BaAg$_2$Te$_2$ (P$\bar{3}$m1, #164); PBEsol (remark: doubtful: the cell is unstable against strain in DFT); elastic constant C11 72.82 GPa; elastic constant C12 35.74 GPa; elastic constant C13 31.19 GPa; elastic constant C33 68.12 GPa; elastic constant C44 -25.67 GPa